Calculated properties

- Ga2O3 (amorphous), Ga atom (neighbours O at 1.90, 1.93, 1.94, 1.94, 2.05 and 2.16 Å; nearest metal Ga at 2.99 Å; 4.32 Å from the defect) at an O vacancy (charge +1; the missing O was bonded to 3 Ga; nearest metals Ga at 1.9 Å, Ga at 2.3 Å, Ga at 2.9 Å, Ga at 3.2 Å and Ga at 3.5 Å): r2SCAN (remark: not checked against measurements; a learned potential made the glass; this method's Ga and In couplings were 30 to 70% too small in two measured radicals; the isotropic part lacks core polarization; this form is never the stable one in HSE06) isotropic ⁶⁹Ga hyperfine coupling 28.8 MHz, principal ⁶⁹Ga hyperfine value (smallest in size) 28.3 MHz, principal ⁶⁹Ga hyperfine value (middle in size) 28.5 MHz, principal ⁶⁹Ga hyperfine value (largest in size) 29.4 MHz
- InGaZnO4 (amorphous, low density, 5.24 g/cm³), Ga atom (neighbours O at 1.85, 1.87 and 1.89 Å; nearest metal Zn at 2.84 Å; 1.78 Å from the defect) with the most spin in its sphere at an O vacancy (charge +1; the missing O was bonded to 2 Ga and 1 Zn; nearest metals Zn at 1.8 Å, Ga at 1.8 Å, Ga at 2.8 Å, Ga at 3.7 Å and In at 3.9 Å): LAK on r²SCAN geometries (remark: not checked against measurements; a learned potential made the glass; the isotropic part lacks core polarization; this form is never the stable one in HSE06) isotropic ⁶⁹Ga hyperfine coupling 2156 MHz, principal ⁶⁹Ga hyperfine value (smallest in size) 2082 MHz, principal ⁶⁹Ga hyperfine value (middle in size) 2082 MHz, principal ⁶⁹Ga hyperfine value (largest in size) 2304 MHz